According to transition-state theory on r2SCAN+rVV10 (no better than guessing on published processes), the initial uptake of RuO4 after the inhibitor trimethoxy(propyl)silane (100 Pa; a layer with a one-molecule gap in each cell wherever it stays) on Ru(0001) (clean) vs. a-SiO2 (4.1 OH nm⁻²) (precursor supplied at 10 Pa) (remark: this method missed its lab check on sticking probabilities; first steps on ideal surfaces, not a film's selectivity; one patch of a glass that a learned potential made; the limits are for a further step that takes 1 s or no time; the slab has a lower form; this approach missed its lab check on selectivity; uptake on Ru(0001) may be too high) has a log10 uptake-rate ratio, Ru(0001) over SiO2, at 150 °C (lower bound) of 11.3, a log10 uptake-rate ratio, Ru(0001) over SiO2, at 250 °C (lower bound) of 10.0, a log10 uptake-rate ratio, Ru(0001) over SiO2, at 350 °C (lower bound) of 9.1, a maximum log10 ratio of uptake rates, Ru(0001) over SiO2, at 150 °C (upper bound) of 23.4, a maximum log10 ratio of uptake rates, Ru(0001) over SiO2, at 250 °C (upper bound) of 22.0 and a maximum log10 ratio of uptake rates, Ru(0001) over SiO2, at 350 °C (upper bound) of 21.1.